First-principles data

- YAl2N3 (space group Cmc21), neutral Li interstitial, 36-atom cell: PBE calculated widest band gap in the vicinity of the Fermi level 2.169 eV, calculated energy gap between occupied and unoccupied states 0.000 eV